Q: What does PET-OMat-S+D3(BJ) (machine-learned potential) give for AsTaBr8 (P2/m)?
A: The formation energy is -0.9 eV/atom.

Task: estimate the PBEsol+D3 result for Al₂GaInO₆ (Pm, No. 6) (remark: doubtful: it includes the strain energy of another functional's geometry).
Answer: formation energy -2.2 eV/atom

Q: What does PET-OMat-S (machine-learned potential) give for PtS₄Zr (P2/m, No. 10) (remark: doubtful: it includes the strain energy of another functional's geometry)?
A: The formation energy is -0.9 eV/atom.

Task: estimate the r²SCAN result for CsCl-type LiPd (Pm3̄m, No. 221).
Answer: formation energy -0.4 eV/atom

Q: What does r²SCAN give for Al4P3As (Amm2)?
A: The formation energy is -0.7 eV/atom.

Task: estimate the GGA-PBEsol result for Nb₅Te₄ (I4/m, No. 87).
Answer: formation energy -0.4 eV/atom

Task: estimate the revTPSS result for MoNbSe₂Te₂ (Pm, No. 6) (remark: doubtful: it includes the strain energy of another functional's geometry).
Answer: formation energy -0.5 eV/atom

Task: estimate the SCAN result for C₂SiZr (P6₃mc, No. 186) (remark: doubtful: it includes the strain energy of another functional's geometry).
Answer: formation energy -0.1 eV/atom

Task: estimate the SevenNet-l3i5 (machine-learned potential) result for CoPd (Pm3̄m, No. 221).
Answer: formation energy 0.2 eV/atom

Q: What does rev-vdW-DF2 give for Mo₂Se₆Ti (P3̄m1, No. 164)?
A: The formation energy is -0.7 eV/atom.

Q: What does WC give for AsIn₄P₃ (Amm2, No. 38) (remark: doubtful: it includes the strain energy of another functional's geometry)?
A: The formation energy is -0.2 eV/atom.

In experiments on OPd (P42/mmc), the formation enthalpy is -112 kJ/mol, or -0.581 eV/atom.
Q: What does GGA-PBE give for OPd (P6₃mc, No. 186) (remark: doubtful: a missing or small moment may come from starting with too little spin, or none)?
A: The formation energy is 0.0 eV/atom.